DFT results

With LAK on r²SCAN geometries, we obtain for an In atom (bonded to 5 O at 2.06 to 2.23 Å) in InGaZnO4 (amorphous, quench rate = 270 K/ps) (non-defective cell, melt-quench realization 5) (remark: such values missed their lab check, which had only other elements; a learned potential made the glass) a C_Q(¹¹⁵In) of 364 MHz.